Simulation summary

Calculations on monoclinic Tl3Bi2SbSe6 [C2/m, #12] with r2SCAN+rVV10 yield a nearest neighbours (Sb–Se) of 2.90 Å, a nearest neighbours (Bi–Se) of 2.95 Å and a nearest neighbours (Tl–Se) of 3.22 Å. Calculations on CsThS2F [P21/m] with r2SCAN+rVV10 yield a nearest neighbours (Th–F) of 2.17 Å, a nearest neighbours (Th–S) of 2.75 Å and a nearest neighbours (Cs–F) of 2.92 Å. With r2SCAN, we obtain for monoclinic Pb4O(PO4)2 [P2_1/c, #14] a nearest neighbours (P–O) of 1.52 Å and a nearest neighbours (Pb–O) of 2.24 Å. Calculations on Fe3ZnC [R-3m] with r2SCAN yield a nearest neighbours (Fe–C) of 1.92 Å and a nearest neighbours (Fe–Zn) of 2.65 Å. Calculations on orthorhombic Rb2CuF4 [Cmce, #64] with r2SCAN+U yield a nearest neighbours (Cu–F) of 1.91 Å and a nearest neighbours (Rb–F) of 2.81 Å. With r2SCAN, we obtain for orthorhombic NpMoC2 [Pnma, #62] a nearest neighbours (Mo–C) of 2.11 Å and a nearest neighbours (Np–C) of 2.41 Å. With r2SCAN+rVV10, we obtain for trigonal Cs2LaYSe4 [P-3m1, #164] a nearest neighbours (Y–Se) of 2.92 Å, a nearest neighbours (La–Se) of 3.01 Å and a nearest neighbours (Cs–Se) of 3.59 Å. Calculations on triclinic C12H14N2O3 [P-1, #2] with r2SCAN+rVV10 yield a nearest neighbours (C–H) of 1.08 Å, a nearest neighbours (C–O) of 1.22 Å, a nearest neighbours (O–N) of 1.23 Å, a nearest neighbours (C–N) of 1.36 Å and a nearest neighbours (C–C) of 1.37 Å. With r2SCAN, we obtain for cubic YScPdPt [F-43m, #216] a nearest neighbours (Sc–Pd) of 2.94 Å, a nearest neighbours (Y–Pd) of 2.94 Å and a nearest neighbours (Y–Pt) of 2.94 Å. Calculations on monoclinic Rb3Y2TiTe6 [C2/m, #12] with r2SCAN+rVV10 yield a nearest neighbours (Ti–Te) of 2.90 Å, a nearest neighbours (Y–Te) of 3.08 Å and a nearest neighbours (Rb–Te) of 3.56 Å. Calculations on hexagonal TiNiB4 [P6/mmm, #191] with r2SCAN yield a nearest neighbours (B–B) of 1.75 Å, a nearest neighbours (Ni–B) of 2.27 Å and a nearest neighbours (Ti–B) of 2.34 Å. Calculations on hexagonal Ti2Cr3Si [P6_3/mmc, #194] with r2SCAN yield a nearest neighbours (Cr–Cr) of 2.30 Å, a nearest neighbours (Cr–Si) of 2.47 Å and a nearest neighbours (Ti–Si) of 2.80 Å. Calculations on tetragonal ZrTiIr2 [P4/mmm, #123] with r2SCAN yield a nearest neighbours (Ti–Ir) of 2.64 Å and a nearest neighbours (Zr–Ir) of 2.93 Å. With r2SCAN, we obtain for cubic VMnAl2 [F-43m, #216] a nearest neighbours (Mn–Al) of 2.62 Å, a nearest neighbours (V–Al) of 2.62 Å and a nearest neighbours (V–Mn) of 2.62 Å. Calculations on tetragonal SrNiSn3 [I4mm, #107] with r2SCAN yield a nearest neighbours (Ni–Sn) of 2.49 Å and a nearest neighbours (Sr–Sn) of 3.43 Å. Calculations on orthorhombic Li5NiCl8 [Cmmm, #65] with r2SCAN+U yield a nearest neighbours (Ni–Cl) of 2.27 Å and a nearest neighbours (Li–Cl) of 2.48 Å. With r2SCAN, we obtain for cubic Ba2PdScO6 [Fm-3m, #225] a nearest neighbours (Pd–O) of 1.99 Å, a nearest neighbours (Sc–O) of 2.09 Å and a nearest neighbours (Ba–O) of 2.88 Å. Calculations on orthorhombic Co3Ga [Immm, #71] with r2SCAN yield a nearest neighbours (Co–Co) of 2.44 Å and a nearest neighbours (Co–Ga) of 2.46 Å. Calculations on hexagonal HfRuSn [P-62m, #189] with r2SCAN yield a nearest neighbours (Ru–Sn) of 2.70 Å and a nearest neighbours (Hf–Ru) of 2.88 Å. With r2SCAN, we obtain for tetragonal FeNi2Rh9 [P4/mmm, #123] a nearest neighbours (Ni–Rh) of 2.63 Å, a nearest neighbours (Rh–Rh) of 2.64 Å and a nearest neighbours (Fe–Rh) of 2.66 Å. Calculations on Ba2SrBiO6 [R-3] with r2SCAN yield a nearest neighbours (Bi–O) of 2.10 Å, a nearest neighbours (Sr–O) of 2.43 Å and a nearest neighbours (Ba–O) of 2.69 Å. With r2SCAN+rVV10, we obtain for monoclinic CeS2I2 [C2/m, #12] a nearest neighbours (S–S) of 2.05 Å, a nearest neighbours (Ce–S) of 2.78 Å and a nearest neighbours (Ce–I) of 3.11 Å. With r2SCAN, we obtain for orthorhombic RbK2LiPb4 [Cmcm, #63] a nearest neighbours (Li–Pb) of 2.95 Å, a nearest neighbours (Pb–Pb) of 3.05 Å, a nearest neighbours (K–Pb) of 3.55 Å and a nearest neighbours (Rb–Pb) of 3.84 Å. Calculations on Na2V(CO3)(PO4) [P21] with r2SCAN+U yield a nearest neighbours (C–O) of 1.25 Å, a nearest neighbours (P–O) of 1.53 Å, a nearest neighbours (V–O) of 1.95 Å and a nearest neighbours (Na–O) of 2.25 Å. With r2SCAN, we obtain for monoclinic Ti6P2O [C2/m, #12] a nearest neighbours (Ti–O) of 2.08 Å and a nearest neighbours (Ti–P) of 2.47 Å. With r2SCAN, we obtain for BaLaAgO3 [P21/m] a nearest neighbours (Ag–O) of 2.04 Å, a nearest neighbours (La–O) of 2.34 Å and a nearest neighbours (Ba–O) of 2.53 Å. With r2SCAN, we obtain for Mn2NiGaC [P4/mmm] a nearest neighbours (Ni–C) of 1.89 Å, a nearest neighbours (Mn–C) of 1.96 Å and a nearest neighbours (Mn–Ga) of 2.72 Å. With r2SCAN, we obtain for Nd4Mg7Ge6 [C2/m] a nearest neighbours (Mg–Ge) of 2.60 Å and a nearest neighbours (Nd–Ge) of 3.09 Å. Calculations on C11H9CdN7O4 [P-1] with r2SCAN+rVV10 yield a nearest neighbours (C–H) of 1.08 Å, a nearest neighbours (O–N) of 1.23 Å, a nearest neighbours (C–N) of 1.33 Å, a nearest neighbours (N–N) of 1.35 Å and a nearest neighbours (Cd–O) of 2.30 Å. Calculations on monoclinic C7H4OBr2 [P2_1/m, #11] with r2SCAN+rVV10 yield a nearest neighbours (C–H) of 1.08 Å, a nearest neighbours (C–O) of 1.23 Å, a nearest neighbours (C–C) of 1.37 Å and a nearest neighbours (C–Br) of 1.90 Å. With r2SCAN, we obtain for L1₂-ordered Pd3Ag a nearest neighbours (Pd–Ag) of 2.80 Å and a nearest neighbours (Pd–Pd) of 2.80 Å. With r2SCAN, we obtain for hexagonal Ti6RhSn2 [P-62m, #189] a nearest neighbours (Ti–Rh) of 2.51 Å and a nearest neighbours (Ti–Sn) of 2.85 Å.